Calculated properties

According to HISS, interstitial C near the SiO$_2$/4H-SiC interfaces on both polar faces (model 3) (d = 1.5 Å on the 4H-SiC side of interface 1 with SiO$_2$, Si face (0001), bonding 2C+1Si (q = +2), 1C+3Si (q = -2)) (remark: one site in one model; its depth differs with its charge; the same calculation in HSE06 missed its lab check) has a 0/-1 CTL referenced to the 4H-SiC VBM of 2.89 eV and a -1/-2 CTL referenced to the 4H-SiC VBM of 3.65 eV. According to TASK, a near-interface carbon interstitial in Al$_2$O$_3$/4H-SiC(0001) (5.4 Å deep on the 4H-SiC side of interface 2, C-face 4H-SiC(000-1)/Al$_2$O$_3$, 1 C + 2 Si bonds at q = +2, 4 Si bonds at q = -2) (remark: one site in one model; its depth differs with its charge; the same calculation in HSE06 missed its lab check) has a +2/+1 CTL referenced to the 4H-SiC VBM of 0.68 eV and a 0/-1 CTL referenced to the 4H-SiC VBM of 2.29 eV.